Simulation summary

- orthorhombic SrCu$_2$O$_3$ (Pmmn), (100) slab, 9.9 Å slab: PBE+D3(BJ) near-Fermi-level density of states (DOS, window half-width ≈ 0.2 eV) 0.621 states/eV per atom
- hexagonal RhCu (P-6m2), (11-20) slab, 8.0 Å slab: DFT-PBEsol (remark: doubtful) total magnetic moment per atom 0.00 μB per atom
- trigonal platinum diarsenide (PtAs$_2$) (P-3m1), (10-11) slab, 10.5 Å slab: DFT-PBE calculated bandgap 0.00 eV; vs expt.: bulk PtAs2 (Pa-3): band gap = 0.5 eV
- BaMgGe, film, in (100) orientation,, thickness ~12 Å, In replacing the outermost Mg atoms: DFT-PBEsol near-Fermi-level density of states (DOS, window half-width ≈ 0.2 eV) 0.371 states/eV per atom
- monoclinic silver diphosphide (AgP$_2$) (P2$_1$/c), (001) slab, 7.1 Å slab: DFT-PBE ionisation energy 5.12 eV
- CsGaS$_2$-mC16, (100) slab, 10.7 Å slab: DFT-HSE06 calculated bandgap 3.50 eV
- orthorhombic In$_2$AlN$_3$ (Cmc2$_1$), (100) slab, 15.4 Å slab: DFT-PBE calculated minimum vertical band gap 0.765 eV
- cubic Li$_3$TlTe$_3$ (Pm-3m), substitutional Pb on the Tl site, on 1 of 8 sublattice sites: DFT-PBE (remark: doubtful) near-Fermi-level density of states (DOS, window half-width ≈ 0.4 eV) 0.395 states/eV per atom